DFT results

Crystal, Symmetry, Method, Surface energy per unit area [J/m2]
(1 0 2) Ca3Al2O6 surface, "I4/mmm, no. 139", r2SCAN, 1.3